Calculated properties

C14 Be2V (space group P63/mmc); DFT (r2SCAN); ρ(300 K) 26.5 uOhm cm
LaZnGa (space group Ima2), using the LaZnAl cell parameters; DFT-PBEsol; ρ(300 K) 61.4 uOhm cm
ScLiGa2 (space group R-3m); DFT (r2SCAN); ρ(300 K) 29.2 uOhm cm
ScNi<sub>6</sub>P<sub>4</sub> (space group P-6m2); DFT-PBEsol; ρ(300 K) 31.3 uOhm cm
Hf<sub>3</sub>TiN<sub>4</sub> (space group Pmmm); DFT (r2SCAN); ρ(300 K) 23.4 uOhm cm
W<sub>2</sub>IrCu (space group Cmmm); DFT-PBEsol; ρ(300 K) 15.7 uOhm cm
Sr<sub>2</sub>GaSi (space group Amm2); DFT (r2SCAN) (remark: doubtful); ρ(300 K) 73.6 uOhm cm
TiNb<sub>3</sub>B<sub>4</sub> (space group Pmm2); DFT (r2SCAN); ρ(300 K) 14.7 uOhm cm
RhCu<sub>4</sub>Al<sub>3</sub> (space group P3m1); DFT (r2SCAN); ρ(300 K) 11.9 uOhm cm
W5Mo (space group P-3m1); DFT-PBEsol; ρ(300 K) 5.1 uOhm cm
Nb<sub>2</sub>GaC (niobium gallium carbide) (space group R-3m); DFT (r2SCAN); ρ(300 K) 33.3 uOhm cm
LiAuSn (space group P6<sub>3</sub>/mmc); DFT-PBEsol; ρ(300 K) 17.3 uOhm cm
MgSr<sub>2</sub>Al<sub>7</sub> (space group P-4m2), using the MgLa<sub>2</sub>Al<sub>7</sub> cell parameters; DFT-PBEsol; ρ(300 K) 18.2 uOhm cm
VTa (space group P4/nmm); DFT (r2SCAN) (remark: doubtful); ρ(300 K) 37.4 uOhm cm
Mg<sub>3</sub>Ir<sub>2</sub>RhGa<sub>3</sub> (space group P-62m); DFT (r2SCAN); ρ(300 K) 13.7 uOhm cm
W2MoSi (space group P42/mmc), on the lattice of V2MoSi; DFT (r2SCAN); ρ(300 K) 9.5 uOhm cm
TiNbCN (space group P2<sub>1</sub>/m); DFT-PBEsol; ρ(300 K) 18.1 uOhm cm
Pt3In2S2 (space group R-3m), on the lattice of Rh3In2S2; DFT (r2SCAN); ρ(300 K) 66.2 uOhm cm
LaIrNi (space group P-6m2); DFT (r2SCAN) (remark: doubtful); ρ(300 K) 43.6 uOhm cm
Ca2Sn2AsP (space group P4mm); DFT (r2SCAN); ρ(300 K) 31.3 uOhm cm
Hf<sub>2</sub>Ta<sub>2</sub>C<sub>3</sub> (space group I4/mmm); DFT-PBEsol; ρ(300 K) 43.1 uOhm cm
TaPt (space group R-3m); DFT-PBEsol; ρ(300 K) 9.2 uOhm cm
CaPd<sub>3</sub>Ge (space group P4mm); DFT (r2SCAN); ρ(300 K) 9.6 uOhm cm
Nb4ZnSiC2 (space group P-6m2); DFT (r2SCAN); ρ(300 K) 86.7 uOhm cm